DFT results

* Hg4SrZn3O8 in R-3m, rhombohedral: r²SCAN+D3(BJ) V/N 15 Å^3/atom
* Al4InP2Sb3 in Imm2, orthorhombic: DFT-PBEsol V/N 26 Å^3/atom
* GaSb in I-4m2: SevenNet-l3i5 (machine-learned potential) V/N 24 Å^3/atom
* Ba3Pd2Ge4 in C2/m, monoclinic: DFT-PBEsol V/N 26 Å^3/atom
* SrLa2Ir6Si6 in Fmmm: PET-OMAD-S (machine-learned potential) V/N 17 Å^3/atom
* SrPb4S5 in Immm, orthorhombic: hybrid DFT (HSE06) V/N 27 Å^3/atom
* Ni2Pd4Ge3 in Amm2, orthorhombic: MACE-MPA-0 (machine-learned potential) V/N 14 Å^3/atom
* Ga2Sn4BiAs in I-4, tetragonal: DFT-PBEsol V/N 31 Å^3/atom
* TiFeCoSn in F-43m, cubic: DFT (r2SCAN) (remark: doubtful) V/N 14 Å^3/atom
* Ti5Al3 in Fmmm, orthorhombic: EAM (force field) V/N 18 Å^3/atom
* Cu2SiSe3 in Cc: DFT-PBEsol V/N 20 Å^3/atom
* ZrSn3S7Se in Pm, monoclinic: r²SCAN+D3(BJ) V/N 23 Å^3/atom
* Ta2W3Mo4 in P-3m1, trigonal: DFT (r2SCAN) V/N 16 Å^3/atom
* Ni4Pd2InSn in Amm2, orthorhombic: MACE-MPA-0 (machine-learned potential) V/N 14 Å^3/atom
* SrCuScN in P4/nmm, tetragonal: hybrid DFT (HSE06) V/N 20 Å^3/atom
* CsRbIn2As2O in Cm, monoclinic: vdW-DF3-opt2 V/N 28 Å^3/atom
* Y8C3N in R-3m, rhombohedral: DFT (r2SCAN) V/N 23 Å^3/atom
* Sr5CaSn10 in Amm2, orthorhombic: HISS V/N 31 Å^3/atom
* CaS2 (calcium disulfide) in Immm, orthorhombic: DFT (LDA) V/N 22 Å^3/atom
* PtSi2 in Pnnm: DFT-PBEsol V/N 16 Å^3/atom
* Ti2Ni3PdSi2Ge2 in C2, monoclinic: DFT (r2SCAN) V/N 14 Å^3/atom
* Sn2GeSi in P2_1/m, monoclinic: hybrid DFT (HSE06) V/N 28 Å^3/atom
* La3Pd2CuAl3 in P-62m, hexagonal: DFT (r2SCAN) V/N 22 Å^3/atom
* BaPdGe2 in R-3m, rhombohedral: DFT-PBEsol V/N 23 Å^3/atom